DFT results

PBE+D3(BJ) run on Cu₃Sn intermetallic (Pmmn) finished: density of states within about 0.2 eV of the Fermi energy = 0.279 states/eV per atom
optB88-vdW run on tantalum molybdenum carbide TaMoC₂ (P4/mmm) finished: density of states within about 0.2 eV of the Fermi energy = 0.474 states/eV per atom, average band velocity magnitude at EF = 6.754 10⁵ m/s
DFT (r2SCAN) run on gallium chloride Ga₄Cl₇ (R-3m), pressure: 4 GPa finished: mean atomic volume = 22.9 A^3/atom
DFT (PBEsol) run on RuFe₂Ni intermetallic (P4/mmm), +3% [001] uniaxial strain finished: net spin moment = 1.36 Bohr magnetons per atom
HSE06@PBE run on Sb₂Se₃ (Pnma), -1% [001] uniaxial strain finished: theoretical electronic band gap = 1.16 eV; vs observed: unstrained Sb2Se3 (orthorhombic, Pnma): band gap = 1.2 eV
DFT-LDA run on BaHI (P4/nmm) finished: lowest Γ-point phonon frequency excluding acoustic modes (imaginary reported as negative) = 64.60 cm⁻¹, orientationally averaged electronic relative permittivity εr,∞ = 5.019, long-wavelength refractive index n∞ averaged over polarisation directions = 2.240, refractive index difference ne − no = 0.011
hybrid DFT (HSE06) run on yttrium scandium nitride YSc₂N₃ (P4/mmm), (100) plane strained biaxially by -0.75% finished: theoretical electronic band gap = 0.81 eV
DFT-LDA run on titanium sulfide TiS₂ (P-3m1) (remark: without LO-TO splitting) finished: ω_max(Γ) = 394 cm⁻¹
r²SCAN+rVV10 run on AlB2N2Sb (Cm) finished: theoretical lowest direct bandgap = 1.435 eV
DFT (PBEsol) run on ordered ThNBr₀.₅Cl₀.₅ (P2₁/m), (001) plane strained biaxially by +1.5% finished: conduction-band effective mass = 0.67 m_e
DFT (PBEsol) run on tantalum selenide TaSe₂, free-standing 2D crystal finished: work function φ = 5.44 eV
AM05 run on MnS2 (Pnnm), +1.5% uniaxial strain along [100], other dimensions held finished: net spin moment = 0.00 Bohr magnetons per atom